Calculated properties

crystal, symmetry, system, method, remark, result
"amorphous multicomponent oxide with In, Ga and Zn cations in a mole ratio of 10:1:1", -, "In atom (neighbours O at 2.09, 2.11, 2.19 and 2.24 Å; H at 1.85 Å; nearest metal In at 3.25 Å; 1.85 Å from the defect) at an O vacancy holding one H (charge +1; as H on metal; the missing O was bonded to 4 In; nearest metals In at 2.2 Å, In at 2.2 Å, In at 2.5 Å, In at 3.1 Å and Zn at 3.4 Å)", LAK on r2SCAN geometries, "such values missed their lab check, which had only other elements; a learned potential made the glass", ¹¹⁵In NQCC (C_Q) -174 MHz; η_Q 0.15
electron-induced dipolar dissociation (DD) of an isolated MgO molecule into Mg⁺ and O⁻, -, -, B2GP-PLYP-D3(BJ)//ωB97X-D3(BJ), not checked against measurements, 0 K thermochemical threshold energy 8.40 eV
a-InGaZnO4 obtained at a quenching rate of 270 K ps⁻¹, -, "Ga atom (bonded to 4 O at 1.82 to 1.87 Å), melt-quench model no. 3, without defects", r2SCAN with semicore states, such values missed their lab check; a learned potential made the glass, ⁷¹Ga quadrupole coupling C_Q (eQV_zz/h) 9.1 MHz
Al (aluminium), Fm-3m, "interstitial N atom, ground-state configuration, N adjacent to 4 Al", r²SCAN, -, d_min(N-Al) 1.86 angstrom; N offset from the nearest ideal Al position 1.73 angstrom
OH-terminated amorphous SiO2 (4.1 OH nm⁻²), -, "reaction [CH3O3S]* + Mo(CO)6 → [CH3O3S]Mo(CO)5* + CO at a full inhibitor layer of methanesulfonic acid (bound by MeSO3H + OH* → CH3SO3* + H2O; 3.4 per nm²), 1.45 nm² supercell, gas pressure 10 Pa", transition-state theory on ωB97M-V//r2SCAN+rVV10, not checked against measurements; one patch of a glass that a learned potential made; the slab has a lower form; with estimated vibrations, "activation energy of the reaction from the adsorbed state, from the local Arrhenius slope at 250 °C 1.43 eV; log10 of the surface reaction rate constant relative to the adsorbed state, k in s⁻¹, T = 250 °C -0.9; log10 of the backward rate constant (s⁻¹) at 250 °C 7.4; E_A (Arrhenius) for volatile product desorption at 250 °C 0.10 eV; log10 of the rate coefficient for desorption of the gaseous product in s⁻¹ at 250 °C 12.6; log10 of the reaction probability per impingement at T = 250 °C -11.8"
baddeleyite-type hafnium(IV) oxide, -, "Tc-on-Hf substitution, total magnetic moment 0 μB for q = -3 and 1 μB for q = -4, metastable configuration at q = -3", HSE06, one charge is never the lowest (negative U); a lower electronic state was found, configuration coordinate displacement ΔQ for the -3/-4 transition 3.07 amu^½ Å; ΔR_max between charge states -3 and -4 0.18 angstrom
otherwise hydrogen-covered germanium (001)-(2×1) surface, -, "reaction GeH3* + H* → GeH2* + H2(g) (elimination from an adsorbed fragment; the group's H leaves with the other site's H) at the two atoms of one dimer (Ge-GeH3 and Ge-H), 2.56 nm² surface cell", HSE06-D3(BJ)//r2SCAN+rVV10 with a ωB97M-V cluster correction, "not checked against measurements; a lower path may exist; may be too high, as the path was followed without spin", "forward reaction barrier, E_a,fwd 2.25 eV"
NH2 on CH/Ru(0001) at a precoverage of 9.8 CH/nm², -, surface cell area 1.02 nm², RPBE//rev-vdW-DF2, the same calculation in rev-vdW-DF2 missed its lab check on clean surfaces, energy of formation from NH3(g) and H2(g) -0.02 eV; shift in adsorption energy vs. the clean surface (positive if weaker) 0.16 eV
bare TiN(100) surface, -, "reaction Ru(C6H6)(chd) → Ru(chd)* + C6H6* (Ru(C6H6)(chd) = (benzene)(1,3-cyclohexadiene)ruthenium) at a full inhibitor layer of bis(dimethylamino)dimethylsilane (bound by SiMe2(NMe2)2 → SiC4H12N* + C2H6N*; 1.1 per nm²), 1.78 nm² supercell, gas pressure 10 Pa", transition-state theory on optB88-vdW//r2SCAN+rVV10, not checked against measurements; an unconfirmed saddle; its electronic state is in doubt; with estimated vibrations, "activation energy of the reaction from the adsorbed state, from the local Arrhenius slope at 250 °C 1.68 eV; log10 of the surface reaction rate constant relative to the adsorbed state, k in s⁻¹, T = 250 °C -3.2; log10 of the backward rate constant (s⁻¹) at 250 °C -0.3; log10 of the forward turnover frequency in s⁻¹ at 250 °C, neglecting the reverse reaction -9.5"
"OH/H2O-terminated GaN(0001) (3:1, one adsorbate on each top Ga atom)", -, "Hf atom (in Cl3Hf; bonded to 3 Cl, and to 3 O of the surface) of the adsorbed product of the step O-H* + HfCl4 → O-HfCl3* + HCl, 0.95 nm⁻² coverage", r2SCAN+rVV10, "the slab has an unscreened polarization field; the surface is metastable, as it has a lower form; the product may have lower forms", shortest Hf–Cl bond length 2.34 angstrom; maximum Hf–Cl bond length 2.42 angstrom; shortest Hf–O bond length to the surface 2.13 angstrom; maximum Hf–O bond distance to the substrate 2.21 angstrom; height relative to the topmost heavy atom of the surface before adsorption 1.4 angstrom
MoSi2 (moly disilicide), I4/mmm, "[100](011) slip, d = 0.98 Å between the atomic planes on either side of the cut", r²SCAN, not checked against measurements, "unstable stacking energy, atoms relaxed only perpendicular to the fault plane 2024 mJ/m²; u_max/u_slip on the γ-line, with relaxation only perpendicular to the slip plane 0.5; peak restoring shear stress from the GSFE curve, normal-only relaxation 21.91 GPa"
gaseous SBr2, -, name: sulfur dibromide, ωB97X-D3(BJ), -, net Hirshfeld charge on the S atom 0.03 e; q_Hirshfeld per Br atom -0.02 e